Computed values

rev-vdW-DF2 run on splitting of surface-bound SiO into adsorbed oxygen and silicon atoms on Ru(10-15) (remark: the saddle has no imaginary mode on a rigid slab) finished: breaking O-Si bond distance at the TS = 2.89 Å, q_ads(TS), net Bader charge = -0.42 e, E_ZPE(TS) − E_ZPE(IS) = -0.03 eV